Calculated properties

Formula  Symmetry  System  Method  Remark  Result
tetragonal Ta$_3$Cr$_5$N$_4$  P4mm  -  DFT-PBEsol  doubtful  DOS near E$_F$ (about ±0.4 eV) 0.403 states/eV per atom; spin polarisation near the Fermi level 6.78 %; maximum spin magnetic moment on a single atom 1.967 μB
tetragonal ordered Mg$_{0.5}$Cd$_{0.5}$S  P$\bar{4}$m2  -  SCAN  -  V/N 23.8 Å³ per atom
orthorhombic Cd$_2$OS  Cmc2$_1$  neutral sulfur vacancy, 32-atom cell, from the pure elements  DFT-PBEsol  -  formation enthalpy 1.85 eV
tetragonal SrPt$_2$ZnGe  I$\bar{4}$m2  (100)-oriented surface, 6.5 Å film  DFT-HSE06  -  work function 3.85 eV
trigonal In$_2$Te  P$\bar{3}$m1  neutral indium-on-tellurium antisite defect, 54-atom cell, In-rich  OFR2  doubtful: it includes the strain energy of another functional's geometry  formation enthalpy 0.53 eV
Cs2AgPbBrCl5  I4  -  DFT-PBEsol  -  calculated band gap 0.00 eV
tetragonal YZnGa$_2$  P4/mmm  calcium atom occupying an yttrium lattice site, 1 in 8  DFT-r2SCAN  -  DOS near E$_F$ (about ±0.4 eV) 0.336 states/eV per atom
tetragonal CdGa$_2$GeN$_4$  I$\bar{4}$2m  -  DFT-PBEsol  -  bulk modulus B 174 GPa
monoclinic Rh$_2$NiAl$_3$  P2/m  -  DFT-r2SCAN  doubtful: the cells may differ in a second way, such as a distortion that only some of them made, so their differences needn't come from the stated change  DOS near E$_F$ (about ±0.4 eV) 0.357 states/eV per atom
monoclinic V$_3$Te$_4$Se$_2$  Cm  -  rev-vdW-DF2  -  V/N 22.8 Å³ per atom
rhombohedral K$_3$Ag$_3$As$_2$  R$\bar{3}$m  -  DFT-HSE06  -  c$_{44}$ 11.65 GPa; VRH Poisson's ratio 0.310; longitudinal sound velocity v$_l$ (polycrystalline) 2.950 km/s; transverse sound velocity v$_t$ of the polycrystalline aggregate 1.548 km/s; elastic-constant Debye temperature T$_D$ 168.7 K
YNb2Al4  I4/mmm  neutral Al-on-Nb antisite, 28-atom cell  OFR2  doubtful: the average over energy may be far from the value at the Fermi level itself, and can even change the other way  DOS near E$_F$ (about ±0.4 eV) 0.583 states/eV per atom
hexagonal AgAl  P6$_3$/m  (0001)-oriented surface, 9.4 Å film  SCAN+rVV10  -  DOS near E$_F$ (about ±0.2 eV) 0.289 states/eV per atom
MgCu2GeSe4  I-42m  (100) surface, 11.4 Å film  PBEsol+D3  -  calculated minimum direct band gap 0.797 eV
orthorhombic Ge$_3$Sn$_2$Pb$_3$  Fmm2  -  DFT-r2SCAN  -  average nearest-neighbor distance around Pb (CN = 4) 2.833 angstrom
InGa3As3Sb  Amm2  neutral Ga vacancy (next to 2 As and 2 Sb), 32-atom cell  DFT-r2SCAN  -  average outward movement of the atoms coordinating the defect site -0.263 angstrom; largest displacement of a host atom 0.389 angstrom